First-principles data

Compound  Symmetry  Functional  Formation energy from the elements [eV atom⁻¹]  lab value
TaRuRh2  P4/mmm  BEEF-vdW  -0.46  -
SrNbO3  R-3c  r2SCAN  -3.10  -
ZrV2N  P4/nmm  PBEsol  -0.95  -
Li3PO4  I-42m  LDA  -2.70  Li3PO4 (phase not stated): formation enthalpy = -2095.8 kJ/mol, or -2.7152 eV/atom (298.15 K)
Al4S2Te3Se  P1  r2SCAN  -0.83  -
Ag10PtAu  Fmmm  r²SCAN+rVV10  -0.03  -
BaMg2In2  I4/mmm  PET-MAD-S 1.6 (machine-learned potential)  -0.43  -
AgRhS2  P-3m1  r2SCAN  -0.41  -